elementary step CH3CH2CHC* + * → CH3CHCHC* + H* on Ni2Al3(10-11) with Al termination
functional: rev-vdW-DF2
remark: this method missed its lab check
forward barrier Ea,fwd, referenced to the adsorbed reactant: 1.01 eV

Rh(CH2CHCH2)(CO)2* dissociation to Rh(CO)2* and CH2CHCH2* on Al–Rh-terminated RhAl(110) with an adlayer of 15.8 Al atoms nm⁻², 1.01 nm² cell
functional: rev-vdW-DF2
remark: this method missed its lab check on clean surfaces' barriers; the surface itself rearranges; DFT didn't follow the whole path; the saddle is mainly another motion than the bond's breaking
forward barrier Ea,fwd, referenced to the adsorbed reactant: 0.26 eV
saddle-point energy with respect to the gaseous reactant: -1.77 eV

ligand loss from adsorbed Rh(cyclo[C(CH2)CHCHCHCH])(chd) to give Rh(chd)* and cyclo[C(CH2)CHCHCHCH]* on Rh(100), chd: 1,3-cyclohexadiene
functional: r2SCAN+rVV10//rev-vdW-DF2
remark: the same calculation in rev-vdW-DF2 missed its lab check; an adsorbate's ring lies on the surface, and has nearly left its metal
forward barrier Ea,fwd, referenced to the adsorbed reactant: 0.13 eV

the reaction RuH(PF3)2* → Ru(PF3)2* + H* on Al/Ru-terminated RuAl(110)
functional: rev-vdW-DF2
remark: this method missed its lab check; the saddle has no imaginary mode on a rigid slab
forward barrier Ea,fwd, referenced to the adsorbed reactant: 0.04 eV

the reaction Ru(cymene)(chd)* → Ru(chd)* + cymene* on Ru(10-15) precovered with 5.9 NH per nm², 1.69 nm² cell, chd: 1,3-cyclohexadiene, cymene: p-cymene
functional: optB88-vdW//rev-vdW-DF2
remark: the same calculation in rev-vdW-DF2 missed its lab check on clean surfaces' barriers; the layer rearranges into a higher form than its reference, and a lower one may exist; an adsorbate's ring lies on the surface, and has nearly left its metal; an adsorbed state may be short-lived; the barrier may be far too high, as the path may not begin at the reactant's lowest pose; the search may have missed a lower arrangement of the layer
forward barrier Ea,fwd, referenced to the adsorbed reactant: 1.05 eV

the reaction Ir(EtCp)(cod)* → Ir(EtCp)* + cod* on Ir(111) precovered with 0.6 (EtCp) per nm², 1.61 nm² cell, cod: 1,5-cyclooctadiene
functional: r2SCAN+rVV10//rev-vdW-DF2
remark: the same calculation in rev-vdW-DF2 missed its lab check on clean surfaces' barriers; a lower path, on which other bonds change too, may exist; DFT didn't follow the whole path
forward barrier Ea,fwd, referenced to the adsorbed reactant: 2.01 eV
saddle-point energy with respect to the gaseous reactant: 0.44 eV

reaction (Cp)* → cyclo[CCHCHCHCH]* + H* on Si-terminated HfSi(210) (axes b < c < a)
functional: rev-vdW-DF2
remark: this method missed its lab check
forward barrier Ea,fwd, referenced to the adsorbed reactant: 1.38 eV

cyclo[C(CHCH2)CHCHCHCH](a) → cyclo[C(CHCH2)CCHCHCH](a) + H(a) step on a NiAl(100) slab with Al termination
functional: RPBE//rev-vdW-DF2
forward barrier Ea,fwd, referenced to the adsorbed reactant: 1.98 eV

*MoOCl3 → *MoOCl2 + *Cl on Mo(110) predosed with zinc to 14.3 atoms nm⁻², 1.12 nm² cell
functional: r2SCAN+rVV10//rev-vdW-DF2
remark: the same calculation in rev-vdW-DF2 missed its lab check on clean surfaces' barriers
forward barrier Ea,fwd, referenced to the adsorbed reactant: 0.42 eV
saddle-point energy with respect to the gaseous reactant: -1.91 eV
transition-state destabilization relative to the clean surface, both energies referenced to the gas (positive = less stable): 3.66 eV

CH3N* → CH2N* + H* on the Al-terminated D0₂₃ ZrAl3(110) surface
functional: r2SCAN+rVV10//rev-vdW-DF2
remark: the same calculation in rev-vdW-DF2 missed its lab check
forward barrier Ea,fwd, referenced to the adsorbed reactant: 1.12 eV

CH3CC* → CH2CC* + H* on θ-CuAl2(101) (Al/Cu-terminated)
functional: RPBE//rev-vdW-DF2
forward barrier Ea,fwd, referenced to the adsorbed reactant: 1.29 eV

Si2H6* → SiH3SiH2* + H* on tetragonal MoSi2(112), Si-terminated, 2.4 (CH3)3CN nm⁻² precoverage, 1.65 nm² cell
functional: RPBE//rev-vdW-DF2
remark: the reactant is unbound in this method, so this means little
forward barrier Ea,fwd, referenced to the adsorbed reactant: 1.31 eV

the reaction HI* → H* + I* on Al/Cu-terminated η2-CuAl(001) (axes b < c < a)
functional: optB88-vdW//rev-vdW-DF2
remark: the same calculation in rev-vdW-DF2 missed its lab check; the saddle is mainly another motion than the bond's breaking
forward barrier Ea,fwd, referenced to the adsorbed reactant: 0.06 eV
saddle-point energy with respect to the gaseous reactant: -0.36 eV

the reaction CH3N(CH3)CHCH2* → N(CH3)2* + CH2CH* on Ni/Si-terminated NiSi(010) (axes b < a < c)
functional: rev-vdW-DF2
remark: this method missed its lab check
forward barrier Ea,fwd, referenced to the adsorbed reactant: 0.90 eV
saddle-point energy with respect to the gaseous reactant: -1.15 eV

SiHOC(CH3)(CHC(CH3)(O))* → acac* + SiH* on Pt(111), acac: acetylacetonate
functional: r2SCAN+rVV10//rev-vdW-DF2
remark: the same calculation in rev-vdW-DF2 missed its lab check
forward barrier Ea,fwd, referenced to the adsorbed reactant: 1.05 eV

elementary step SiF3I* → SiF3* + I* on the Si-terminated ZrSi2(021) surface, axes c < a < b
functional: rev-vdW-DF2
remark: this method missed its lab check; the saddle is mainly another motion than the bond's breaking
forward barrier Ea,fwd, referenced to the adsorbed reactant: 0.11 eV
saddle-point energy with respect to the gaseous reactant: -0.30 eV